DFT results

r2SCAN0 predicts that Ba2CaSe3 (P-3m1, No. 164) (with the lattice vectors of Ba2CaTe3) has a calculated band gap of 3.98 eV.
DFT (r2SCAN) predicts that Pt3Pd (I4/mmm, No. 139) (+3% (001) biaxial strain, out-of-plane dimension fixed) has a density of states within about 0.2 eV of the Fermi energy of 1.844 states/eV per atom, a mean Fermi velocity ⟨vF⟩ of 2.840 10⁵ m/s, an E_strain of 40.33 meV per atom and a half-trace of the in-plane stress tensor (compression negative) of 12.94 GPa.